[GLLB-SC] ordered Sn0.25Ge0.75Se0.5S0.5 (Pm, monoclinic): average electron effective mass = 0.25 m₀
[PBEsol+D3(BJ)] ordered AlSb0.25As0.75 (P-43m, cubic), uniaxial ε_[001] = +3%, ε⊥ = 0: average electron effective mass = 0.14 m₀
[r2SCAN] LiO (P-62m) (remark: doubtful): average electron effective mass = 0.75 m₀
[PBE] zinc indium gallium oxide (Zn4InGaO7) (P6_3/mmc, hexagonal), +2.4% biaxial (0001) strain at constant perpendicular cell length: average electron effective mass = 0.15 m₀
[GLLB-SC] ordered W0.5Mo0.5Te2, free-standing 2D crystal, +6% uniaxial strain along the shortest lattice vector, other dimensions fixed: average electron effective mass = 0.35 m₀
[PW91] ZrSiO4 (Cmmm), on the lattice of ZrGeO4: average electron effective mass = 0.51 m₀
[PBE+D3(BJ)] CdI2-type hafnium diselenide, +1% biaxial (0001) strain at constant perpendicular cell length: average electron effective mass = 0.44 m₀
[optB88-vdW] WMo3S8 (Pmm2), -1.2% biaxial strain in the (010) plane (remark: doubtful): average electron effective mass = 0.69 m₀